DFT results

When the HgₓZn₁₋ₓS (x = 0.25)/CdS interface on GaAs(001) is calculated with HSE06 + SOC, the CBO (CdS − Hg₀.₂₅Zn₀.₇₅S) is -0.337 eV, the VBO (Hg₀.₂₅Zn₀.₇₅S − CdS) is 0.232 eV, the calculated Eg(Hg₀.₂₅Zn₀.₇₅S) is 2.147 eV and the calculated Eg(CdS) is 2.043 eV.
We ran r2SCAN+rVV10 on cubic La₂Zr₂O₇(110) on cubic RuAl(110) (remark: this method missed its lab check) and found that its out-of-plane high-frequency dielectric constant of the film is 4.48.
We ran r2SCAN with HSE06 band edges on largely disordered Au₃Zr deposited on a-ZrO₂, interfacial oxygen 2 nm⁻² (remark: a learned potential made the glass; doubtful) and found that its Schottky barrier to the valence band is 3.763 eV.
We ran r2SCAN+rVV10 on CuZn(110)/SrVO₃(110) and found that its separation work is 0.80 J/m^2, its adhesion energy Wad (capped at twice the metal's surface energy) is 0.80 J/m^2, its Young–Dupré contact angle is 120 deg and its film–substrate separation is 2.04 Å.
When a vertical Sb₂Te₃/PtO₂ heterostructure of monolayers is calculated with r2SCAN+rVV10, the E_bind is 17.42 meV Å⁻² and the interfacial distance is 3.008 Å.
When ZrNBr on WSi2N4 is calculated with r2SCAN+rVV10 with HSE06 band edges, the CBO (ZrNBr − WSi₂N₄) is -1.491 eV.
We ran r2SCAN+rVV10 on RuAl(110)/NaCl(110) (remark: this method failed a lab check: a work of adhesion's change between two substrates) and found that its separation work is 0.53 J/m^2, its adhesion energy Wad (capped at twice the metal's surface energy) is 0.53 J/m^2 and its Young–Dupré contact angle is 144 deg.
We ran r2SCAN+rVV10 on Imm2 Cu2GeTe3(010) on F-43m GaSb(110) and found that its smallest cross-interface atomic separation is 2.53 Å and its interfacial dipole energy is -0.03 eV.
When Ia-3 La2O3(110) on F-43m InP(110) is calculated with r2SCAN+rVV10 with HSE06 band edges, the VBO (La₂O₃ − InP) is -2.24 eV and the CBO (La₂O₃ − InP) is 1.28 eV.
We ran r2SCAN+rVV10 on cubic PtAs₂(100) on hexagonal YInO₃(101̄0) and found that its ideal work of separation (W_sep) is 1.25 J/m^2, its smallest cross-interface atomic separation is 1.78 Å and its interfacial dipole energy is 1.44 eV.
We ran HSE06 + SOC on the In₀.₀₆₂₅Al₀.₆₈₇₅Ga₀.₂₅Sb/MgSe₁₋ₓTeₓ (x = 0.625) interface on GaSb(110) (remark: this method failed a lab check: barrier for electrons) and found that its CBO (MgSe₀.₃₇₅Te₀.₆₂₅ − In₀.₀₆₂₅Al₀.₆₈₇₅Ga₀.₂₅Sb) is -0.016 eV.
When R-3m B13C2(01-12) on Fm-3m CrN(100) is calculated with r2SCAN+rVV10 with HSE06 band edges (remark: this method failed a lab check: a barrier's change between two metals on one substrate), the Schottky barrier to the conduction band is 0.62 eV and the Schottky barrier to the valence band is 1.00 eV.
We ran r2SCAN+rVV10 on RuAl(110)/W₂C(101) and found that its separation work is 4.07 J/m^2, its adhesion energy Wad (capped at twice the metal's surface energy) is 4.07 J/m^2, its Young–Dupré contact angle is 60 deg and its film–substrate separation is 1.94 Å.
When Y(0001)/TiB(101) is calculated with r2SCAN+rVV10, the separation work is 3.34 J/m^2, the adhesion energy Wad (capped at twice the metal's surface energy) is 2.42 J/m^2, the Young–Dupré contact angle is 0 deg and the film–substrate separation is 1.62 Å.
We ran r2SCAN with HSE06 band edges on a Zr₃Cu₄Si₂/c-BN(110) Schottky contact (remark: this method failed its lab check) and found that its Schottky barrier to the conduction band is 3.00 eV and its Schottky barrier to the valence band is 2.79 eV.
When Mo₃Mn deposited on a-ZrO₂ is calculated with r2SCAN (remark: a learned potential made the glass; this method failed a lab check: effective work function on HfO₂), the effective metal work function is 4.033 eV.
When tetragonal ZnSiAs₂(110) grown on tetragonal AlGaAs₂(112) [zincblende (110)], lattice match 3 is calculated with r2SCAN+rVV10 (remark: not checked against measurements), the VBO (ZnSiAs₂ − AlGaAs₂) is 0.15 eV and the CBO (ZnSiAs₂ − AlGaAs₂) is 0.10 eV.
We ran r2SCAN on Ga substituting for Si at the C54-TiSi₂(111)/Si(001) interface (1.12×10¹⁴ per cm²) (remark: the reference site may not be converged; an idealized interface; this method failed its lab check) and found that its solute segregation energy ΔE_seg referenced to a bulk-like site in Si is -0.97 eV, its dopant segregation energy, C54 TiSi₂ bulk to interface is -0.73 eV and its dopant redistribution energy from Si bulk into C54-TiSi₂ bulk is -0.24 eV.
When a ScNiSi/In₂AsP(001) Schottky contact is calculated with r2SCAN with HSE06 band edges (remark: this method failed its lab check), the Schottky barrier to the conduction band is -0.33 eV and the Schottky barrier to the valence band is 1.08 eV.
When Fe(110)/Ta-terminated Ta₂N(101̄1) is calculated with r2SCAN+rVV10, the film–substrate separation is 1.37 Å.
When Bi on AlGaAs2(001) is calculated with r2SCAN, the interfacial energy σ is 0.70 J/m^2.
When a-Hf₀.₆Si₀.₄O₂ on top of Si is calculated with dielectric-dependent PBE0 (remark: a learned potential made the glass; this method failed its lab check), the calculated forbidden gap width of the dielectric is 7.372 eV.
We ran r2SCAN+rVV10 on hexagonal Ru(0001) on orthorhombic Sr₂PdO₃(001) and found that its smallest cross-interface atomic separation is 2.28 Å and its interfacial dipole energy is 2.67 eV.
When cubic TbHg(111) on rhombohedral B₆O(101̄1) is calculated with r2SCAN+rVV10 (remark: this method failed a lab check: work of separation), the ideal work of separation (W_sep) is 3.46 J/m^2.
We ran r2SCAN on RuO2 on InAlAs2(110) and found that its interfacial energy σ is -2.87 J/m^2.
We ran r2SCAN+rVV10 with HSE06 band edges on a vertical SnSe/MoSeS heterostructure of monolayers (remark: this method failed a lab check: barrier for holes) and found that its VBO (MoSeS − SnSe) is -1.397 eV.
We ran r2SCAN+rVV10 on cubic CsPbF₃(100) on trigonal SnSe₂(0001) and found that its ideal work of separation (W_sep) is 0.23 J/m^2, its smallest cross-interface atomic separation is 3.63 Å and its interfacial dipole energy is -1.52 eV.
When a-Zn₀.₇Zr₀.₃O₁.₃ on top of GaN is calculated with r2SCAN with hybrid band edges (remark: a learned potential made the glass; this method failed a lab check: barrier for electrons), the CBO (Zn₀.₇Zr₀.₃O₁.₃ − GaN) is 0.381 eV.
When the HgₓCd₁₋ₓS (x = 0.6875)/CdS interface on Hg₀.₆₈₇₅Mg₀.₃₁₂₅S(001) is calculated with HSE06 + SOC, the CBO (CdS − Hg₀.₆₈₇₅Cd₀.₃₁₂₅S) is 0.815 eV, the VBO (Hg₀.₆₈₇₅Cd₀.₃₁₂₅S − CdS) is 0.490 eV, the calculated Eg(Hg₀.₆₈₇₅Cd₀.₃₁₂₅S) is 0.799 eV and the calculated Eg(CdS) is 2.103 eV.
We ran r2SCAN+rVV10 with HSE06 band edges on monoclinic LuTaO₄(111̄) grown on cubic SrTe(100) and found that its VBO (LuTaO₄ − SrTe) is -3.38 eV and its CBO (LuTaO₄ − SrTe) is 0.13 eV.
We ran r2SCAN on Ru on Si(111) and found that its interfacial energy σ is -0.34 J/m^2.
When P63/mmc Hf(0001) on P63/mcm Hf5Ge3(10-10) is calculated with r2SCAN+rVV10, the ideal work of separation (W_sep) is 3.91 J/m^2, the smallest cross-interface atomic separation is 2.79 Å and the contact potential difference (CPD) is 0.84 eV.